Computed values

compound & symmetry & functional & result \\
\hline
BiAuOTe & P4/nmm & r2SCAN & non-SOC r2SCAN band gap 0.25 eV \\
V$_2$Mo & C2/m & r2SCAN & V 3d orbital occupancy per atom 3.9; occupied V 3d band center relative to the Fermi level -1.41 eV; Mo 4d orbital occupancy per atom 5.4; occupied Mo 4d band center relative to the Fermi level -2.27 eV \\
Ta$_2$MnCoIr$_2$Zn$_2$ & P$\bar{4}$m2 & r2SCAN & real relative permittivity (n² − k²) at 633 nm 12; optical dielectric constant (imaginary part, 633 nm) 18 \\
BaAg$_2$SiTe$_2$Se$_2$ & C2 & r2SCAN+rVV10 & shortest Si–Se bond length 2.28 Å; shortest Si–Te bond length 2.51 Å; shortest Ag–Se bond length 2.61 Å; shortest Ba–Se bond length 3.46 Å \\
Sc$_2$RuAl$_4$Ge$_2$ & I4/mmm & r2SCAN & shortest Ru–Al bond length 2.46 Å; shortest Sc–Ge bond length 2.76 Å \\
Cu$_2$InBS$_4$ & I$\bar{4}$ & r2SCAN & energy spacing of the two uppermost valence bands 0.00 eV \\
Bi$_4$O$_5$F$_2$ & P$\bar{1}$ & r2SCAN & heat of formation -1.55 eV per atom \\
RuPt$_2$ & I4/mmm & r2SCAN & N(E$_F$) with SOC 1.24 per eV per atom; cohesive energy E$_c$ including the spin-orbit interaction 5.46 eV per atom \\
Mn(PO$_4$)F & P2$_1$/c & HSE06 & calculated bandgap energy 2.38 eV \\
Li$_6$GeO$_4$Br$_2$ & F$\bar{4}$3m & r2SCAN & volume 13.6 A^3/atom \\
Tl3CeBr2Cl6 & P2/m & HSE06 & calculated bandgap energy 1.02 eV \\
C$_{11}$H$_{14}$ClNO$_2$ & P2$_1$ & HSE06 & calculated E$_g$ (direct) 5.23 eV; calculated SOC-corrected band gap 5.10 eV \\
ScPdPt$_2$ & P4/mmm & r2SCAN & volume 15.7 A^3/atom \\
Sn2Ni2Nd & P4/nmm & r2SCAN & heat of formation -0.55 eV per atom \\
SrYCu$_2$ & Amm2 & r2SCAN & unscreened Drude ħω_p 3.43 eV; minimum unscreened ħω_p over polarizations 3.15 eV; lowest plasmon frequency 6.10 eV; LSPR quality factor −ε′/ε″ (λ = 633 nm) 1.1; opaque-surface solar absorptance α$_{sol}$ 36 %; visible transmittance T$_{vis}$ at a film thickness of 10 nm 45 % \\
Rb$_2$MgCdBi$_2$ & P$\bar{4}$m2 & r2SCAN+rVV10 & heat of formation -0.52 eV per atom \\
Rb$_2$TiTeO$_6$ & R3 & HSE06 & calculated bandgap energy 3.91 eV \\
YVMnSi$_2$ & I$\bar{4}$m2 & r2SCAN & free-carrier plasma frequency 2.25 eV; rms band velocity at the Fermi level 2.58 ×10⁵ m/s; product of resistivity and mean free path 28.9 ×10⁻¹⁶ Ω m²; minimum plasma frequency 2.22 eV; plasma frequency along the direction where it is highest 2.26 eV; product of bulk resistivity and mean free path (ρ$_{0λ}$) along the optimal axis 28.3 ×10⁻¹⁶ Ω m² \\
Ra$_2$OBrF & P3m1 & r2SCAN+rVV10 & energy spacing of the two uppermost valence bands 0.09 eV \\
La$_2$Ru$_2$GaSn & Cm & r2SCAN & EFG tensor eigenvalue V$_{zz}$ for Ga -9.94 ×10²¹ V/m²; EFG asymmetry (Ga) 0.98; magnitude of e²qQ/h at the Ga site 41.1 MHz; max. NQR freq. (Ga) 23.6 MHz; EFG tensor eigenvalue V$_{zz}$ for Sn 16.3 ×10²¹ V/m²; EFG asymmetry (Sn) 0.91 \\
PdAsSe$_3$ & P2$_1$/m & r2SCAN+rVV10 & reflectance at 450 nm 56 %; reflectance at 550 nm 56 %; reflectance at 633 nm 55 %; reflectance at 650 nm 54 % \\
Rb$_2$AgAsS$_4$ & P$\bar{1}$ & r2SCAN+rVV10 & incompressibility 21 GPa \\
wendwilsonite (Ca$_2$Mg(AsO$_4$)$_2$·2H$_2$O) & - & r2SCAN & conduction-band effective mass 0.48 mₑ \\
Tl$_3$ErSc$_2$Te$_6$ & C2/m & r2SCAN+rVV10 & conduction-band effective mass 0.83 mₑ \\